Simulation summary

We ran DFT (LDA) on cubic GaNi2Mg in Fm-3m (on the lattice of MgPd2Ga) and found that its calculated Eg is 0.00 eV.

We ran optB86b-vdW on monoclinic Hf3PdCoSi4 in Cm and found that its density of electronic states g(E) within roughly 0.2 eV on either side of the Fermi level is 0.491 states/eV per atom.